| crystal | symmetry | theory | result |
|---|---|---|---|
| RaSn(BO3)2 | R-3 | DFT (r2SCAN) | conduction-band effective mass parallel to the ab plane 0.48 m_0; effective mass of electrons along the crystallographic c axis 1.1 m_0 |
| C8H11N3O3S | P-1 | r2SCAN+rVV10 | effective electron mass at 10° to the a direction 6.5 m_0; electron mass 14° off the [111] direction 9.0 m_0; electron mass 23° off the [011̄] direction 22 m_0 |